| Compound | Symmetry | Case | Method | Remark | Result |
|---|---|---|---|---|---|
| cubic Au$_2$Si | Fm$\bar{3}$m | $\mathrm{As_{Si}}$, 1 out of 16 | DFT-PBEsol | - | density of states within about 0.4 eV of the Fermi energy 0.377 states/eV per atom |
| orthorhombic Pd$_3$CuZn | Cmcm | neutral $\mathrm{V_{Pd}}$ (site 2 of 3), 30-atom supercell, elemental reference states | SevenNet-l3i5 (machine-learned potential) | - | defect formation energy 1.47 eV |
| tetragonal BaFeCoP$_2$ | I$\bar{4}$m2 | neutral $\mathrm{Fe_{Co}}$, supercell size: 25 atoms | DFT (LDA) | - | density of states within about 0.4 eV of the Fermi energy 0.527 states/eV per atom |
| trigonal Pd$_7$Ag$_2$ | P$\bar{3}$1m | - | EAM (force field) | without LO-TO splitting | ω$_{max}$(Γ) 184 1/cm |
| orthorhombic K$_2$P$_3$ | Fddd | neutral $\mathrm{V_{K}}$ (10-fold site), supercell size: 40 atoms | DFT (LDA) | doubtful: the moment doesn't fit the electron count, so bands are partly filled on this k-mesh | total spin moment per cell 0.864 μ_B; highest spin moment of any atom 0.048 μ_B |
| MgPb2SSe2 | Imm2 | (100) surface, 4.1 Å film | r2SCAN+SOC | - | ionization potential (IP) 5.02 eV |
| Ag$_2$WSe$_4$ | - | substitutional vanadium on the W site in a sheet, 1 out of 4 | N12-SX | doubtful | total spin moment per cell 1 μ_B |
| monoclinic HfZrTaTeSe$_5$ | Cm | - | PET-OMat-S (machine-learned potential) | doubtful: it includes the strain energy of another functional's geometry | energy of mixing ΔE$_{mix}$ (reference states: HfZrTaTe$_6$ and HfZrTaSe$_6$, both in space group Cm) 7.261 meV per atom |
| tetragonal IrGaO$_4$ | I4$_1$md | - | MACE-MPA-0 (machine-learned potential) | - | formation energy from the elements -1.32 eV/atom |
| trigonal Nb$_4$Pt$_4$S$_{15}$Br | P3m1 | - | r2SCAN+D3(BJ) | - | lattice constant a 6.999 Å; c-axis lattice parameter 11.13 Å |
| SrTiNiAs2 | I-4m2 | - | DFT (r2SCAN) | - | shear modulus (VRH average) 29.76 GPa; aggregate Young's modulus Y (VRH) 78.29 GPa; Poisson's ratio (Voigt–Reuss–Hill average) 0.316; longitudinal wave velocity of the polycrystalline aggregate 4.430 km s⁻¹; v$_t$ (polycrystal) 2.300 km s⁻¹; Θ$_D$ (elastic) 280.9 K |
| Sc6Pd5In | C2/m | neutral Pd vacancy (site 1 of 3), 24-atom cell | hybrid DFT (HSE06) | - | density of states within about 0.4 eV of the Fermi energy 0.525 states/eV per atom |
| tetragonal WIr$_8$ | I4/mmm | (001) face, d$_{slab}$ = 5.8 Å | DFT-PBEsol | - | vacuum work function 5.35 eV |
| trigonal Sr$_3$Mg$_2$Cu$_2$As$_4$ | P$\bar{3}$m1 | $\mathrm{In_{Mg}}$, 12.5% In substitution | DFT-PBEsol | - | calculated HOMO-LUMO gap 0.000 eV |
| trigonal TiNb$_3$C$_2$P$_2$ | P3m1 | - | r2SCAN+SOC | - | density of states within about 0.4 eV of the Fermi energy 0.276 states/eV per atom |
| monoclinic CuGeO$_3$ | C2/m | 2D slab, 1 ML | rVV10 | not the ground state | highest spin moment of any atom 0.618 μ_B |
| orthorhombic CdTe | Pbca | (010) face, d$_{slab}$ = 9.2 Å | DFT (r2SCAN) | - | E$_{surf}$ 0.17 J/m2 |
| trirutile-type NiTa$_2$O$_6$ | - | $\mathrm{Sc_{Ta}}$, 1 out of 8 | r2SCAN+rVV10 | - | substitution energy 2.08 eV |
| orthorhombic ReFeP | Pnma | (010) face, d$_{slab}$ = 7.5 Å | DFT-PBEsol | - | E$_{surf}$ 3.16 J/m2 |
| rhombohedral IrF$_3$ | R$\bar{3}$c | (11$\bar{2}$0) face, d$_{slab}$ = 12.4 Å | rMS-RPBEl | - | ionization potential (IP) 6.27 eV |
| triclinic Y$_6$CoBr$_{10}$ | P$\bar{1}$ | (001) face, d$_{slab}$ = 8.4 Å | DFT (r2SCAN) | - | E$_{vac}$ − E$_{CBM}$ 3.71 eV |
| rhombohedral In$_6$TeO$_{12}$ | R$\bar{3}$ | $\mathrm{S_{O}}$ (2-fold site), 8.33% S substitution | TASK | - | strong-absorption onset (α = 10 μm⁻¹) 3.820 eV; reflectance R at λ = 589 nm 12.04 %; real refractive index (589 nm) 2.062; extinction coefficient k at 589 nm 0.002; real refractive index (193 nm) 2.175; extinction coefficient k at 193 nm 0.560 |
| BaAgCrTe3 | P21/m | Na substituting for Ba, 1 in 4 | PBEsol+DMFT | - | largest long-lived d-shell local moment in the paramagnetic state 3.509 μ_B; largest instantaneous d-shell magnetic moment 3.697 μ_B |
| trigonal BaVRuO$_6$ | P312 | - | HSE12 | not the ground state; doubtful | electron band mass 1.36 mₑ |